{"compound": "CuAgAl2Te4", "space_group": "I-4", "method": "PBEsol", "volume [Å³/atom]": 28.3}
{"compound": "Mg2Zr2Zn", "space_group": "I4/mmm", "method": "SG4", "volume [Å³/atom]": 20.2}
{"compound": "Fe5SbAs3", "space_group": "Imm2", "method": "PBEsol", "volume [Å³/atom]": 13.8}
{"compound": "LaScZn8Ga4", "space_group": "C2/m", "method": "HSE06", "volume [Å³/atom]": 17.6}
{"compound": "SnSi2GeSe8", "space_group": "C2", "method": "r²SCAN", "volume [Å³/atom]": 28.5}
{"compound": "ordered GeSe0.75S0.25", "space_group": "Cm", "method": "rev-vdW-DF2", "volume [Å³/atom]": 25.4}
{"compound": "YRu2CP", "space_group": "Cmcm", "method": "r2SCAN+SOC", "volume [Å³/atom]": 14.6}
{"compound": "ZnAl2Se2S2", "space_group": "P-42m", "method": "PBEsol", "remark": "doubtful", "volume [Å³/atom]": 21.7}
{"compound": "Na3Ag2AuC6", "space_group": "C2/m", "method": "HSE06", "volume [Å³/atom]": 18.9}
{"compound": "Ru4CuAl5", "space_group": "P4/mmm", "method": "PET-OMAD-S (machine-learned potential)", "volume [Å³/atom]": 13.1}
{"compound": "Au3Cu4", "space_group": "Fmmm", "method": "r²SCAN", "volume [Å³/atom]": 14.1}
{"compound": "TiVO4", "space_group": "Imm2", "method": "r²SCAN", "volume [Å³/atom]": 11.2}
{"compound": "Ti3SiO8", "space_group": "P3m1", "method": "rigid-ion Morse (force field)", "volume [Å³/atom]": 21.6}
{"compound": "CePd2In8", "space_group": "C2/m", "method": "r²SCAN", "volume [Å³/atom]": 23.2}
{"compound": "Sr2Sb2Te", "space_group": "I4/mmm", "method": "SevenNet-l3i5 (machine-learned potential)", "volume [Å³/atom]": 35.2}
{"compound": "LiLuTe2", "space_group": "P-3m1", "method": "r²SCAN", "volume [Å³/atom]": 27.7}
{"compound": "BaCdSeSO8", "space_group": "P1", "method": "PBEsol", "volume [Å³/atom]": 14.0}
{"compound": "Ca3YZr2N6", "space_group": "C2/m", "method": "r²SCAN", "volume [Å³/atom]": 13.8}
{"compound": "Y6Pd4MgGa", "space_group": "I4/mmm", "method": "LDA", "volume [Å³/atom]": 21.0}
{"compound": "B5N4As", "space_group": "I-4m2", "method": "PBEsol", "volume [Å³/atom]": 7.2}
{"compound": "TaV3Mn4Co8", "space_group": "Pm-3m", "method": "PBEsol", "volume [Å³/atom]": 11.7}
{"compound": "Mg3Au2In2Ge2", "space_group": "Cm", "method": "PBEsol", "volume [Å³/atom]": 20.8}
{"compound": "NbMo4CuAl2", "space_group": "Pm", "method": "r²SCAN", "volume [Å³/atom]": 15.3}
{"compound": "TiRuFeAl", "space_group": "F-43m", "method": "MACE-MPA-0 (machine-learned potential)", "volume [Å³/atom]": 13.4}